Simulation summary

We ran r2SCAN+rVV10//rev-vdW-DF2 on SiH3OC(CH3)(CHC(CH3)(O)) adsorbed on the Pt(111) surface (remark: the same calculation in rev-vdW-DF2 missed its lab check; a lower, chelated state may have been missed) and found that its adsorption energy E_ads (negative = bound) is -1.61 eV and its ΔE_form (ref. CH4(g), H2O(g), SiH4(g), H2(g)) is 4.22 eV.
When HCOOH on AlN(0001), top Al atoms three-quarters NH2-terminated and one-quarter NH3-terminated (molecular adsorbate, areal density 1.00 nm⁻²) is calculated with r2SCAN+rVV10 (remark: not checked against measurements; the slab has an unscreened polarization field; at best metastable, as a reacted form is lower in r2SCAN+rVV10), the adsorption energy (negative if bound) is -0.64 eV.
When N2H4 adsorbed on chlorinated monoclinic HfO2(-111), with 2.3 terminal Cl and 6.9 bridging Cl per nm² (coverage 0.76 per nm², intact) is calculated with ωB97M-V//r2SCAN+rVV10 (remark: not checked against measurements), the adsorption energy (negative if bound) is -0.72 eV.
When Sn(NMe2)4 adsorbed on bare CoSi2(111), ending in a Si-Co-Si trilayer (molecular adsorbate, areal density 0.91 nm⁻²) is calculated with rev-vdW-DF2 (remark: not checked against measurements; partly dissociated, with a bond stretched by over 18%; at best metastable, as a reacted form is lower in r2SCAN+rVV10), the adsorption energy (negative if bound) is -3.92 eV.
We ran RPBE-D3//r2SCAN+rVV10 on HfI4 on fluorinated α-Al2O3(0001) with 15.3 bridging F/nm² (molecular adsorbate, areal density 0.73 nm⁻²) (remark: not checked against measurements) and found that its adsorption energy (negative if bound) is -0.54 eV.
When RuCp2 adsorbed on bare GaN(10-10) (coverage 1.01 per nm², intact) is calculated with RPBE-D3//r2SCAN+rVV10 (remark: not checked against measurements; partly dissociated, with a bond stretched by over 18%), the adsorption energy (negative if bound) is -1.60 eV.
When Br2 on Si(111) terminated by one H atom per surface Si atom (molecular adsorbate, areal density 0.87 nm⁻²) is calculated with RPBE-D3//r2SCAN+rVV10 (remark: not checked against measurements; at best metastable, as a reacted form is lower in r2SCAN+rVV10), the adsorption energy (negative if bound) is -0.29 eV.
When tricarbonyl(1,3-cyclohexadiene)ruthenium adsorbed on TiN(111), with a full layer of O in the places of the next N, and H on one O in three (molecular adsorbate, areal density 1.08 nm⁻²) is calculated with vdW-DF2 (remark: not checked against measurements; an idealized termination), the adsorption energy (negative if bound) is -0.72 eV.
We ran r2SCAN+rVV10//rev-vdW-DF2 on HI on N-terminated ε-TaN(10-11) (remark: the same calculation in rev-vdW-DF2 missed its lab check; some starts fell apart, so it may be short-lived) and found that its adsorption energy E_ads (negative = bound) is -1.23 eV.
We ran r2SCAN+rVV10//rev-vdW-DF2 on atomic Cl adsorbed on Si-terminated tetragonal MoSi2(112) precovered with 9.7 O per nm² (1.24 nm² cell) (remark: the same calculation in rev-vdW-DF2 missed its lab check on clean surfaces; the surface itself rearranges; the layer rearranges into a lower form than its reference; the layer has a lower arrangement that the search missed; the search may have missed a lower arrangement of the layer; may include a further rebuilding of the surface) and found that its adsorption energy E_ads (negative = bound) is -3.76 eV and its change in E_ads with respect to the pristine surface (positive = less strongly bound) is 0.12 eV.
When atomic Cl adsorbed on fluorinated rutile SnO2(110), with 4.7 terminal F and 4.7 bridging F per nm² (coverage 0.78 per nm²) is calculated with RPBE-D3//r2SCAN+rVV10 (remark: not checked against measurements; depends on the slab's thickness), the adsorption energy (negative if bound) is -0.17 eV and the adsorption energy relative to ½ Cl2 is 1.12 eV.
We ran optB88-vdW//rev-vdW-DF2 on Zr(N(CH3)2)4 adsorbed on Si-terminated ZrSi2(021) (axes c < a < b) (remark: the same calculation in rev-vdW-DF2 missed its lab check) and found that its adsorption energy E_ads (negative = bound) is -2.35 eV and its formation energy relative to Zr(s), CH4(g), NH3(g) and H2(g) is 3.16 eV.
We ran HSE06-D3//r2SCAN+rVV10 on AlMe3 adsorbed on α-cristobalite SiO2(101) with 2.4 OSiMe3 and 2.4 OH per nm² (molecular adsorbate, areal density 0.61 nm⁻²) (remark: not checked against measurements; distant slab atoms move, so it may depend on the cell's size; one of several forms of this termination; counts from the monomer, though the vapour can be largely dimers) and found that its adsorption energy (negative if bound) is -0.97 eV.
We ran r2SCAN+rVV10 on Cl2 adsorbed on the chlorine-terminated Si0.5Ge0.5(100) surface with a (2×1) dimer reconstruction and a single Cl on each dimer atom (molecular adsorbate, areal density 0.82 nm⁻²) (remark: not checked against measurements; one random arrangement of the alloy; at best metastable, as a reacted form is lower in r2SCAN+rVV10) and found that its adsorption energy (negative if bound) is -0.21 eV.
We ran r2SCAN+rVV10//rev-vdW-DF2 on the AlH2I adsorbate on Cu(111) (remark: the same calculation in rev-vdW-DF2 missed its lab check) and found that its adsorption energy E_ads (negative = bound) is -2.47 eV and its energy of formation from Al(s), HI(g) and H2(g) is -2.46 eV.
We ran r2SCAN+rVV10 on tBuCOOH adsorbed on bare monoclinic WO3(001) (molecular adsorbate, areal density 0.92 nm⁻²) and found that its adsorption energy (negative if bound) is -1.57 eV.
When (2,4-dimethylpentadienyl)(ethylcyclopentadienyl)ruthenium adsorbed on amorphous Si2N2O with 1.7 NH2, 3.4 OH and 3.4 NH per nm² (coverage 0.85 per nm², intact) is calculated with r2SCAN+rVV10 (remark: not checked against measurements; one small patch, and a learned potential made the glass; the surface is metastable, as it has a lower form), the adsorption energy (negative if bound) is -0.97 eV.
When PhEt adsorbed on Ru(0001) (PhEt: ethylbenzene) is calculated with RPBE//rev-vdW-DF2 (remark: the same calculation in rev-vdW-DF2 missed its lab check), the adsorption energy E_ads (negative = bound) is -0.52 eV and the formation energy referenced to gas-phase CH4 and H2 is 7.96 eV.
When H2S on Ge(110) terminated by one H atom per surface Ge atom (molecular adsorbate, areal density 0.74 nm⁻²) is calculated with HSE06-D3//r2SCAN+rVV10 (remark: not checked against measurements), the adsorption energy (negative if bound) is -0.20 eV.
We ran HSE06-D3//r2SCAN+rVV10 on SiMe4 adsorbed on bare Cu2O(111) (molecular adsorbate, areal density 0.81 nm⁻²) (remark: not checked against measurements) and found that its adsorption energy (negative if bound) is -1.01 eV.
We ran RPA+rSE@PBEsol//r2SCAN+rVV10 on AlCl3 adsorbate on a substrate-free MoS2 monolayer (molecular adsorbate, areal density 0.72 nm⁻²) (remark: not checked against measurements; counts from the monomer, though the vapour can be largely dimers) and found that its adsorption energy (negative if bound) is -0.78 eV.
We ran HSE06-D3//r2SCAN+rVV10 on TiCl4 on bare h-La2O3(0001) (molecular adsorbate, areal density 0.83 nm⁻²) (remark: not checked against measurements) and found that its adsorption energy (negative if bound) is -3.36 eV.
We ran r2SCAN+rVV10 on AlCl3 adsorbed on bare tetragonal SrTiO3(001), TiO2-ended (coverage 0.83 per nm², intact) (remark: not checked against measurements; partly dissociated, with a bond stretched by over 18%; the real surface's reconstruction is left out; counts from the monomer, though the vapour can be largely dimers) and found that its adsorption energy (negative if bound) is -4.03 eV.
We ran RPBE-D3//r2SCAN+rVV10 on EtOH adsorbed on bare bixbyite In2O3(111) (molecular adsorbate, areal density 0.56 nm⁻²) and found that its adsorption energy (negative if bound) is -0.91 eV.